First-principles data

VNb2TaO8 (P2/m) | DFT (r2SCAN) | lattice constant a 4.766 Å | lattice constant b 3.052 Å | lattice constant c 9.570 Å
AgGeTaO5 (C2/c) | DFT (r2SCAN) | lattice constant a 6.910 Å | lattice constant b 9.010 Å | lattice constant c 7.466 Å
CsCrTe2 (R-3m, No. 166) | DFT (r2SCAN) | lattice constant a 4.207 Å | lattice constant c 25.80 Å | density 5.544 g/cm³ | mean distance to the nearest neighbour 3.052 Å | shortest distance between two atoms 2.814 Å
Ag9ZnIn2 (P4/mmm, No. 123) | DFT (r2SCAN) | lattice constant a 4.192 Å | lattice constant c 12.10 Å
ditantalum nitride (Ta2N) (P-31m, No. 162), Ga replacing Ta, 5.56% Ga | DFT (r2SCAN) | lattice constant a 5.300 Å | lattice constant c 4.918 Å | mean distance from the doped site to its 3 nearest neighbours 2.346 Å | change in volume per atom 0.092 %
SrPt2CuGa (I-4m2, No. 119) | DFT (r2SCAN) | lattice constant a 4.213 Å | lattice constant c 10.91 Å | density 10.48 g/cm³ | mean distance to the nearest neighbour 2.681 Å | shortest distance between two atoms 2.537 Å
Mn2Ni3Ge (R-3m, No. 166) | DFT (r2SCAN) | lattice constant a 4.831 Å | lattice constant c 11.22 Å
Nb3NiSe6 (P6322) | DFT (r2SCAN) (remark: not the ground state) | lattice constant a 6.047 Å | lattice constant c 12.58 Å
PdNiGe (P4/nmm), Cd substituting for Ni, 1 in 8 | DFT (r2SCAN) | lattice constant a 3.667 Å | lattice constant c 6.257 Å | mean distance from the doped site to its 8 nearest neighbours 2.619 Å | change in volume per atom 3.913 %
ScVSb (Pnma, No. 62) | DFT (r2SCAN) | lattice constant a 7.175 Å | lattice constant b 3.848 Å | lattice constant c 8.451 Å | density 6.196 g/cm³ | mean distance to the nearest neighbour 2.732 Å | shortest distance between two atoms 2.588 Å
Ti8Zn (I4/mmm, No. 139) | DFT (r2SCAN) | lattice constant a 8.725 Å | lattice constant c 3.987 Å | density 4.905 g/cm³ | mean distance to the nearest neighbour 2.857 Å | shortest distance between two atoms 2.853 Å
CsK2Br3 (Immm, No. 71) | hybrid DFT (HSE06) | lattice constant a 4.849 Å | lattice constant b 6.989 Å | lattice constant c 14.68 Å | density 3.010 g/cm³ | mean distance to the nearest neighbour 3.354 Å | shortest distance between two atoms 3.298 Å
Cu2FeSiS4 (Pmn21), B substituting for Si, 1 in 4 | DFT (r2SCAN) | lattice constant a 7.307 Å | lattice constant b 6.304 Å | lattice constant c 6.052 Å | mean distance from the doped site to its 4 nearest neighbours 1.950 Å | change in volume per atom -2.562 %
ZrPt5Sb (P4/mmm), Ta substituting for Zr, 1 in 4 | DFT (r2SCAN) | lattice constant a 4.007 Å | lattice constant c 7.691 Å | mean distance from the doped site to its 12 nearest neighbours 2.797 Å | change in volume per atom -0.444 %
Ir2Ni5Ga (Fmmm, No. 69), Ge replacing Ga, 1 in 4 | DFT (r2SCAN) | lattice constant a 5.173 Å | lattice constant b 7.119 Å | lattice constant c 10.29 Å | mean distance from the doped site to its 12 nearest neighbours 2.559 Å | change in volume per atom -0.006 %
Al3NP2 (P-4m2) | DFT (r2SCAN) | lattice constant a 3.630 Å | lattice constant c 15.05 Å